Calculated properties

When Zr on Si's site next to a vacancy of O in alpha-quartz SiO2 (P3221) (charge +1, spin 1/2, about C1 symmetry, nucleus: O with 2 Si at 1.60 to 1.61 Å, 3.83 Å from the atom with the most spin) is calculated with DFT-HSE06 (remark: this charge is never the stable one), the principal ¹⁷O hyperfine value (smallest in size) is -2.24 MHz, the principal ¹⁷O hyperfine value (middle in size) is -2.30 MHz, the principal ¹⁷O hyperfine value (largest in size) is -4.35 MHz and the core-polarization part of the isotropic ¹⁷O hyperfine coupling is 0.45 MHz.
When substitutional Au on the Hf site in monoclinic hafnium(IV) oxide (P21/c, #14) (charge +2, spin 1/2, about C1 symmetry, nucleus: O with 4 Hf at 2.15 to 2.24 Å, 2.52 Å from the atom with the most spin) is calculated with DFT-HSE06, the principal ¹⁷O hyperfine value (smallest in size) is -1.05 MHz, the principal ¹⁷O hyperfine value (middle in size) is -1.15 MHz, the principal ¹⁷O hyperfine value (largest in size) is -16.0 MHz and the core-polarization part of the isotropic ¹⁷O hyperfine coupling is 3.84 MHz.